Computed values

NaBiHf2O6 (Pmc21, orthorhombic)
functional: HSE06
calculated minimum direct band gap: 5.05 eV

LaYO3 (P3m1)
functional: HSE06
calculated minimum direct band gap: 5.98 eV
calculated density: 6.14 g/cm^3
energy relative to competing phases: 77 meV per atom